Calculated properties

Compound; Case; Method; Remark; Mean length of the stretching bonds [Å]; Cartesian force constant between the bond's two atoms (along the bond) [eV/Å²]; Share of the named motion in the band [%]
amorphous SiO2 with 4.1 OH per nm²; "band of the O-C stretch of CH3 bonded to O (mixed with the Si-O stretch of O bonded to C and Si; 3 modes per cell) at the reacting site after the step O-H* + Si(nPr)(OMe)3 → O-Si(OMe)3* + C3H8, 1.5 nm² cell"; r²SCAN+rVV10; "one small patch, and a learned potential made the glass; the product may have lower forms"; 1.435; 19.7; 58